We ran DFT (r2SCAN) on Ta8Mn(411) surface [#139] and found that its γ_surf is 2.74 J m⁻². We ran DFT (r2SCAN) on La8Ir24Ga15Al(111) surface [#35] and found that its γ_surf is 1.72 J m⁻². We ran r2SCAN+rVV10 on CuGa5Te8 [#111] and found that its bulk modulus is 39 GPa. When Cd7ZnTe8(110) surface [#216] is calculated with r2SCAN+rVV10, the γ_surf is 0.37 J m⁻². When scheelite hafnium germanate is calculated with r2SCAN, without spin-orbit coupling, at 300 K, the m*_DOS,e is 2.55 mₑ and the DOS effective mass md* for holes is 9.83 mₑ. When GaSn2Bi [#122] is calculated with r2SCAN+rVV10, the ρ is 6.44 g cm⁻³, the E_hull (compound itself excluded from the hull) is 52 meV/atom, the cohesive energy per atom is 3.08 eV/atom and the DOS at EF is 0.09 per eV per atom. When Ti2Mo2C3 [C2/m] is calculated with DFT (r2SCAN), the formation enthalpy is -0.62 eV/atom. We ran DFT (r2SCAN) on Sr3Ga2N4 [#15] and found that its ρ is 5.40 g cm⁻³, its E_hull (compound itself excluded from the hull) is 12 meV/atom and its cohesive energy per atom is 4.14 eV/atom. Experimentally, Sr3Ga2N4 (orthorhombic, Pnna) has a density of 5.204 g/cm³ (X-ray density). We ran DFT (r2SCAN) on HfSn2(10-10) surface [#180] and found that its γ_surf is 1.20 J m⁻². We ran the study of adsorption in HSE06 (starting from r2SCAN's structures) on Al2SbAs(102) surface [#122] and found that its O adsorption energy (HSE06) is 0.16 eV, its S adsorption energy (HSE06) is -0.33 eV and its oxygen adsorption energy minus sulfur adsorption energy with the HSE06 hybrid functional is 0.50 eV. When Sc3Zr2In3 [#193] is calculated with DFT (r2SCAN), the ρ is 5.78 g cm⁻³, the E_hull (compound itself excluded from the hull) is 67 meV/atom, the cohesive energy per atom is 4.22 eV/atom and the DOS at EF is 1.15 per eV per atom. We ran HSE06+D3 on HfZr2Se6 [P-3m1] and found that its volume is 23.7 A^3/atom. We ran r2SCAN+rVV10 on the (102) surface of GaBi [P4/nmm] and found that its workfunction is 4.14 eV. We ran DFT (r2SCAN) on gadolinium monoxide [#225] and found that its bulk modulus is 152 GPa. We ran DFT (r2SCAN) on beta-LuAlB4 and found that its bulk modulus is 188 GPa. When U2O2Se(01-11) surface [#164] is calculated with DFT (r2SCAN), the r2SCAN-calculated energy of nondissociative adsorption of H2 is -0.11 eV. When Rb2TiTeO6 [#146] is calculated with hybrid DFT (HSE06), the calculated electronic band gap is 4.00 eV. We ran r2SCAN+rVV10 on Hf5Si3(10-12) surface [#193] and found that its γ_surf is 2.28 J m⁻². We ran DFT (r2SCAN) on MnFeAl12(111) surface [#38] and found that its r2SCAN-calculated energy of nondissociative adsorption of NH3 is -1.05 eV. We ran DFT (r2SCAN) on mercurous tungstate(22-1) surface [#15] and found that its γ_surf is 0.30 J m⁻². When Ba3Hf2O7(001) surface [#139] is calculated with the study of adsorption in HSE06 (starting from r2SCAN's structures), the F adsorption energy (HSE06) is 0.932 eV. When BiInO3 [Pna21] is calculated with DD-RSH-CAM with spin-orbit coupling, the calculated DD-RSH-CAM minimum direct gap minus fundamental gap is 0.10 eV. When Y2Ni5Cu5 [#47] is calculated with DFT (r2SCAN), the ρ is 7.93 g cm⁻³, the E_hull (compound itself excluded from the hull) is 0 meV/atom, the cohesive energy per atom is 4.49 eV/atom and the DOS at EF is 0.56 per eV per atom. We ran r2SCAN+rVV10 on Sn4SbTe3(105) surface [#139] and found that its workfunction is 4.40 eV.